| compound | space group | case | theory | result |
|---|---|---|---|---|
| Ga6P4SbAs | Cm, #8 | - | MACE-MPA-0+D3(BJ) (machine-learned potential) | softest optical mode frequency at q = 0 (negative if unstable) 67.83 cm-1 |
| ordered Ta0.5Nb0.5N | Imm2, #44 | - | MACE-MPA-0 (machine-learned potential) | softest optical mode frequency at q = 0 (negative if unstable) 130.3 cm-1 |
| chalcopyrite beryllium silicon nitride | I-42d, #122 | - | DFT-PBE | softest optical mode frequency at q = 0 (negative if unstable) 436.2 cm-1; average high-frequency dielectric constant 4.578; directionally averaged long-wavelength refractive index 2.139; birefringence (ne − no) 0.012 |
| fluorite magnesium fluoride | Fm-3m, #225 | uniaxial strain ∥ [110]: -3%, transverse dimensions constant | rSCAN | softest optical mode frequency at q = 0 (negative if unstable) 267.8 cm-1 |
| HfSnO4 | Cmmm | +4.5% shear strain between [010] and [001] | DFT-PBE | softest optical mode frequency at q = 0 (negative if unstable) 114.5 cm-1 |
| AlBNAs | R3m, #160 | -2.25% (0001) biaxial strain | CHGNet 0.3.0 (machine-learned potential) | softest optical mode frequency at q = 0 (negative if unstable) 109.7 cm-1 |
| Ti4C3N | Pm-3m | - | PET-OMat-S (machine-learned potential) | softest optical mode frequency at q = 0 (negative if unstable) 287.0 cm-1 |
| ordered Mg0.5Cd0.5S0.75Se0.25 | Cmmm, #65 | +2% (010) biaxial strain | PBEsol+D3(BJ) | softest optical mode frequency at q = 0 (negative if unstable) -80.95 cm-1 |
| HfMoN2 | P-6m2 | - | PET-OMat-S (machine-learned potential) | softest optical mode frequency at q = 0 (negative if unstable) 155.2 cm-1 |
| PbSi3C4 | P3m1, #156 | uniaxially strained by +1.5% along [11-20] | DFT-PBE | softest optical mode frequency at q = 0 (negative if unstable) 90.55 cm-1 |
| HT-lithium cobaltate | - | -1.5% biaxial strain parallel to (11-20), zero out-of-plane strain | BLYP | softest optical mode frequency at q = 0 (negative if unstable) 244.5 cm-1 |
| Al2CS | P3m1, #156 | - | PET-OMAD-S (machine-learned potential) | softest optical mode frequency at q = 0 (negative if unstable) 152.2 cm-1 |
| CdInAlO4 | R3m, #160 | - | DFT-PBEsol | softest optical mode frequency at q = 0 (negative if unstable) 68.64 cm-1 |
| NbMoN2 | P-6m2, #187 | - | DFT-r2SCAN | softest optical mode frequency at q = 0 (negative if unstable) 183.8 cm-1 |
| ThRu2 | Fd-3m, #227 | +2% biaxial strain parallel to (001), zero out-of-plane strain | DFT-r2SCAN | softest optical mode frequency at q = 0 (negative if unstable) 32.79 cm-1 |
| ordered Hf0.5Zr0.5NbN2 | P2/m, #10 | - | SevenNet-0 (machine-learned potential) | softest optical mode frequency at q = 0 (negative if unstable) -165.2 cm-1 |